At the DFT (r2SCAN) level, a sheet of Sb2Te3 shows an IP of 5.1 eV.